Calculated properties

According to optB86b-vdW, SiGe (space group Pm, no. 6) (+1.6% uniaxial deformation along [010]) has a V/N of 22.1 Å3/atom.
At the PBE+U level, V3NaRb2F12 (space group R-3m, no. 166) shows a V/N of 16.9 Å3/atom.
At the SevenNet-l3i5 (machine-learned potential) level, AlFe3O6 (space group R3, no. 146) (-0.8% uniaxial deformation along [0001]) shows a V/N of 10.0 Å3/atom.
At the r2SCAN level, Al2GaScO6 (space group R3, no. 146) shows a V/N of 9.5 Å3/atom.